DFT results

PET-OMat-S (machine-learned potential) gives NaAgHgGeSSe3 (P1) a lowest optical phonon at the zone centre (negative if imaginary) of 24.03 cm⁻¹. PBEsol predicts that Hf3SiO8 (Immm) has a volume of 11 Å³/atom. r2SCAN predicts that alpha-germanium monotelluride (R3m) (-2.4% biaxial strain in the (10-10) plane) has a calculated band gap of 0.5 eV. Experiment gives unstrained GeTe (R3m) an optical gap of 0.5 eV. MS-PBEl predicts that Hf3Ti2In (Cmmm) has a volume of 20 Å³/atom.